compound, symmetry, case, method, remark, result
aqueous cleavage of the Si-N bond of Si(OH)3-N(SiH3)2 (a cluster model of silicon nitride) by HO2⁻ (keeping its O-O bond), -, "3 additional explicit H₂O, etchant at 1 mol L⁻¹, associative reaction path", LC-ωPBE-D3(BJ)/SMD//B3LYP-D4, "this method missed its lab check; in ωB97M-V/SMD it lies below a neighboring minimum, so is no barrier from that side", "ΔG of TS2 vs. separated reactants (H transfer, 25 °C) 47.6 kJ/mol; G_rel of the 3rd TS (Si-N bond-breaking step, T = 25 °C, zero at isolated reactants) 55.5 kJ/mol"
surface reaction CH₂NH(a) → CH₂(a) + NH(a) over Al-terminated TiAl(110) (γ phase), -, -, harmonic transition-state theory on optB88-vdW//rev-vdW-DF2, the same calculation in rev-vdW-DF2 missed its lab check on barriers, "lg(k_fwd/s⁻¹) at 200 °C 7.4; lg(k_fwd/s⁻¹) at 300 °C 8.5; lg(k_fwd/s⁻¹) at 400 °C 9.2; log10 of the site-normalized backward rate constant in s⁻¹ at unit coverages, 300 °C -5.2; reactive sticking coefficient at 300 °C (log10) 0.0"
gas-phase dissociative electron attachment e⁻ + Hf(NMe2)(OH) → Hf(NMe2) + OH⁻, -, -, ωB97M-V//ωB97X-D3(BJ), not checked against measurements, thermochemical onset at 0 K 3.91 eV
β-silicon nitride, -, "Hᵢ center, total magnetic moment 0 μB for q = +1 and 1 μB for q = 0, metastable configuration at q = 0", DFT (r2SCAN), one charge is never the lowest (negative U); from an extrapolated curve; such values missed their lab check, "ΔE_rel at q = 0, initial geometry q = +1 1.21 eV; mean number of phonons emitted (Huang–Rhys factor) on relaxing in charge state 0 from the charge +1 geometry 22"
4H-SiC, P63mc, "interstitial O, 4H polytype, charge 0, on the C site with 4 Si at 1.88 to 1.90 Å, atom: C with 1 O at 1.41 Å and 3 Si at 1.84 to 1.87 Å, 1.4 Å from the defect", r2SCAN ΔSCF, such values missed their lab check, C 1s BE shift referenced to the same crystallographic site in the pristine host 0.96 eV; C 1s core-level binding energy shift relative to the average over C sites in the perfect crystal 0.93 eV; initial-state contribution to the C 1s core-level shift relative to the same site in the perfect crystal 0.73 eV; final-state contribution to the C 1s core-level shift relative to the same site in the perfect crystal 0.23 eV
SrSnO₃ perovskite, -, "single-domain Pnma phase at 0 K, lattice fixed at its stress-free parameters, a ≤ b ≤ c in pseudocubic notation", DFT-LDA, -, εs along a 16.8; static dielectric tensor component εbb 15.6; c-axis static dielectric constant 15.6
O atom loss from gaseous TeO₂(OH)₂ to form TeO(OH)₂, -, -, ωB97M-V//ωB97X-D3(BJ), not checked against measurements, "bond strength (BDE, 0 K) 2.02 eV"
gaseous Hf(NH2)2, -, name: diamidohafnium, ωB97M-V//ωB97X-D3(BJ), not checked against measurements; more diffuse functions might bind the anion more, vertical detachment energy of the anion 0.14 eV
am-InGaZnO₄, -, "In atom (bonded to 5 O; 2.78 Å from the defect) at interstitial H (charge -1; as a hydroxyl; nearest metals Ga at 2.3 Å, In at 2.8 Å, In at 2.9 Å, In at 3.2 Å and In at 3.3 Å)", HSE06 on r2SCAN geometries, "such values missed their lab check, which had only other elements; a learned potential made the glass; it may ionize in a larger cell; metals trap two of the electrons, and in HSE06 such forms are almost never as stable as charge +1; the sign means little, as η is near 1", ¹¹⁵In quadrupole coupling C_Q (eQV_zz/h) 297 MHz
dissociative ionization of gaseous (CH₂SiH₃)₂ into SiH₃CHCH₂SiH₃ + H⁺ + 2 e⁻ by electron impact, -, "parent molecule: 1,4-disilabutane", r2SCAN-D4//ωB97X-D3(BJ), not checked against measurements, thermochemical onset at 0 K 17.40 eV
gas-phase dissociative ionization e⁻ + SiPhCl3 → SiPhCl2 + Cl⁺ + 2 e⁻, -, -, B2GP-PLYP-D3(BJ)//ωB97X-D3(BJ), not checked against measurements, thermochemical onset at 0 K 17.57 eV
CH₃C(CH₂)CH₃(ads) on TaSi₂(101̄2) with Si termination, -, -, RPBE//rev-vdW-DF2, the same calculation in rev-vdW-DF2 missed its lab check, energy of adsorption (negative = exothermic) 0.15 eV; energy of formation from CH₄(g) and H₂(g) 3.83 eV
gas-phase dissociation dmap → (CH3)2NCH2CHCH3 + O, -, parent molecule: 1-dimethylamino-2-propoxyl radical, ωB97M-V//ωB97X-D3(BJ), not checked against measurements, "bond strength (BDE, 0 K) 4.07 eV"
gas-phase dissociative electron attachment e⁻ + nPrOH → C2H5 + CH2OH⁻, -, parent molecule: 1-propanol, r2SCAN-D4//ωB97X-D3(BJ), not checked against measurements, thermochemical onset at 0 K 3.66 eV
reaction CH₂CHCH* + O* → CHCHCH* + OH* on the Ni(111) surface, -, -, rev-vdW-DF2, -, "TS C···H distance (bond cleavage) 1.42 Å; length of the forming H-O bond in the transition state 1.28 Å; ν_imag of the transition state (magnitude, slab frozen) 1551 cm-1; transition-state net Bader charge of the adsorbate -1.30 e; ΔZPE‡ (forward) -0.14 eV"
fluorinated m-HfO₂(1̄11) with 18.3 F/nm², -, "ligand transfer F* + SiCl4 → Cl* + SiFCl3, which hands Cl to a top Hf atom (originally bonded to 5 F and 3 O; already with 1 Cl in place of as many F), cell area 1.31 nm²", transition-state theory on rev-vdW-DF2//r2SCAN+rVV10, "r2SCAN+rVV10 missed its lab check on barriers; a higher saddle may lie on the way; the products lie above the transition state; the starting surface has a lower form; the surface is metastable, as it has a lower form", "log10 of the rate in s⁻¹ at which a free site reacts over the barrier with the gas at 1 Torr, 150 °C -12.5; log10 of the rate in s⁻¹ at which a free site reacts over the barrier with the gas at 1 Torr, 250 °C -10.0; log10 of the rate in s⁻¹ at which a free site reacts over the barrier with the gas at 1 Torr, 350 °C -8.4; common logarithm of the elementary-step rate constant in s⁻¹ at 150 °C, referenced to the adsorbed state -5.1; common logarithm of the elementary-step rate constant in s⁻¹ at 250 °C, referenced to the adsorbed state -2.0; common logarithm of the elementary-step rate constant in s⁻¹ at 350 °C, referenced to the adsorbed state 0.0"
Ni₄YB, "P6/mmm, #191", "no grain boundaries, completely diffuse surface scattering, orientation average", RPBE + a Boltzmann size-effect model, not checked against measurements; its bulk resistivity comes from a calculation that missed its lab check, thin-film resistivity at 295 K and 5 nm thickness 44.7 micro-ohm cm; thin-film resistivity at 295 K and 10 nm thickness 34.0 micro-ohm cm; thin-film resistivity at 295 K and 20 nm thickness 28.3 micro-ohm cm; thin-film resistivity at 295 K and 50 nm thickness 24.9 micro-ohm cm
amorphous SiO₂ with 4.1 OH/nm², -, "reaction O-[C3H9Si]* + Ru(EtCp)(dmpd) → O-Ru(EtCp)* + [C3H9Si]dmpd (Ru(EtCp)(dmpd) = (2,4-dimethylpentadienyl)(ethylcyclopentadienyl)ruthenium) at a full inhibitor layer of (dimethylamino)trimethylsilane (bound by SiMe3(NMe2) + H* → SiC3H9* + C2H7N; 2.8 per nm²), at a gas pressure of 10 Pa, in a 1.45 nm² simulation cell", transition-state theory on rev-vdW-DF2//r2SCAN+rVV10, "not checked against measurements; from a constrained structure, not a true saddle; one patch of a glass that a learned potential made; the slab has a lower form; with estimated vibrations", "log10 of the first-order rate constant for reaction of the adsorbed species, in s⁻¹, at 250 °C -25.2"
the reaction C2H5* → CH3CH* + H* on Al/Co-terminated CoAl(110), -, -, harmonic transition-state theory on optB88-vdW//rev-vdW-DF2, the same calculation in rev-vdW-DF2 missed its lab check on barriers, "lg(k_fwd/s⁻¹) at 200 °C 10.6; lg(k_fwd/s⁻¹) at 300 °C 11.0; lg(k_fwd/s⁻¹) at 400 °C 11.3; log10 of the site-normalized backward rate constant in s⁻¹ at unit coverages, 300 °C 6.1"
C, Fd-3m, "Ni on C's site, charge +1, 1 unpaired electron", DFT (r2SCAN), "rough, as its spin state depends on the k-points", shortest Ni–C interatomic distance 1.76 Å; 2nd to 4th shortest Ni–C interatomic distance 1.76 Å
Ti on the Ni site at the (101) twin boundary in MnP-type NiSi, -, areal solute density 1/1.01 nm⁻², RPBE, not checked against measurements; the fracture surfaces are metastable, "Rice-Wang change in work of separation per solute atom, solute left in its as-cleaved position (negative if embrittling) -0.68 eV"
tungsten, "Im3̄m, #229", "freestanding [111]-oriented nanowire, 0.61 nm in diameter,, 5 atoms/cell, 300 K, I ∥ wire axis", DFT (r2SCAN), not checked against measurements; another spin state competes, "Sharvin conductance 6.49 G₀; ballistic conductance per unit cross-sectional area 1.73 ×10¹⁵ S/m²; ballistic G/A as a fraction of the bulk value 2.07; relative conductivity σ/σ_bulk (constant-τ approximation, same τ for both) 1.23"
the gas-phase dissociative ionization e⁻ + AuBr3 → AuBr2 + Br⁺ + 2 e⁻, -, -, B2GP-PLYP-D3(BJ)//ωB97X-D3(BJ), "not checked against measurements; includes a large, rough spin-orbit shift", thermochemical onset at 0 K 12.63 eV
clean Cu(111), -, "reaction Mo(NtBu)2(NMe2)2 → Mo(NtBu)(NMe2)2* + NtBu* (Mo(NtBu)2(NMe2)2 = bis(tert-butylimido)bis(dimethylamido)molybdenum), at a gas pressure of 10 Pa, in a 1.48 nm² simulation cell", transition-state theory on r2SCAN+rVV10, this method missed its lab check on sticking probabilities; with estimated vibrations, "log10(ν / s⁻¹) of the reaction out of the adsorbed state at 250 °C 13.8; log10 of the first-order rate constant for reaction of the adsorbed species, in s⁻¹, at 250 °C 2.9"
the gas-phase dissociation SnCl3(NCO) → SnCl2(NCO) + Cl, -, -, ωB97M-V//ωB97X-D3(BJ), not checked against measurements, "bond strength (BDE, 0 K) 3.60 eV"
SiHN(CH₃)₂* → SiN(CH₃)₂* + H* on Ru/Si-terminated RuSi(110) with the CsCl structure, -, -, optB88-vdW//rev-vdW-DF2, not checked against measurements, ΔEr (each adsorbed species calculated separately) 0.17 eV
ferroelectric Pca2_1 Hf₀.₅Zr₀.₅O₂(001) film sandwiched between Nb-terminated NbN(111) electrodes under short-circuit conditions, -, "8 cation planes thick, ordered alloy, rock-salt NbN strained to fit the film, abrupt single-domain model, polarization counted from cubic fluorite, at the interface that the polarization points away from", r2SCAN+rVV10, not checked against measurements; an electrode reconstructed, areal density of O(film)–Nb(electrode) contacts 22.7 per nm²; minimum distance between O in the film and Nb in the electrode 2.14 Å; average O(film)–Nb(electrode) bond length 2.19 Å; areal density of Zr(film)–Nb(electrode) contacts 12.6 per nm²; minimum distance between Zr in the film and Nb in the electrode 2.87 Å; average Zr(film)–Nb(electrode) bond length 3.44 Å
amorphous MoO3 with 4.1 OH per nm² (a model of molybdenum's native oxide), -, "methoxo(methyl)bis(methylcyclopentadienyl)hafnium adsorbed, 1.46 nm² cell", r2SCAN+rVV10, "a lower, reacted state exists; an electron probably moves on adsorption; one patch of a glass that a learned potential made", d_min(H_molecule–O_surface) 2.40 Å; q_Bader of the adsorbed molecule 0.38 e
TiN(100) (clean surface), -, "reaction MoCl5 → MoCl4* + Cl* at a full inhibitor layer of acetic acid (bound by AcOH → C2H3O2* + ½ H2; 5.6 per nm²), supercell area of 1.78 nm²", r2SCAN+rVV10, "not checked against measurements; a product has no bond to the surface, and might desorb; its electronic state is in doubt", E(adsorbed products) − E(separated reactants) -0.07 eV
Au substituting for Si at the Σ7 (321)[-111] symmetric tilt grain boundary in diamond-cubic Si, -, "charge 0, one solute atom per 1.66 nm²", DFT (r2SCAN), not checked against measurements, "minimum segregation energy over all sites, relative to a substitutional site in bulk Si (negative if bound) -0.99 eV"
acetic acid adsorbed on bare α-Al2O3(0001), -, 0.73 intact molecules per nm², r2SCAN+rVV10, "at best metastable, as a reacted form is lower in r2SCAN+rVV10", Bader net charge on the adsorbed molecule or its fragments 0.01 e; shift in the local vacuum level above the surface upon adsorption -0.76 eV
amorphous Ta₂O₅ with 4.7 OH/nm², -, "reaction O-H* + Ru(tmm)(CO)3 → O-Ru(CO)3(tmm·H)* (Ru(tmm)(CO)3 = tricarbonyl(trimethylenemethane)ruthenium) at a full inhibitor layer of ethanol (bound by EtOH + OH* → C2H5O* + H2O; 4.7 per nm²), less one molecule per cell,, supercell area of 1.27 nm²", rev-vdW-DF2//r2SCAN+rVV10, not checked against measurements; one patch of a glass that a learned potential made; the slab has a lower form, "energy of the transition state with respect to the separated reactants 0.78 eV; activation energy from the adsorbed state 1.32 eV; change in transition-state energy on inhibition, inhibited minus uninhibited, most favourable site on each surface 0.45 eV; E(adsorbed products) − E(separated reactants) -0.55 eV"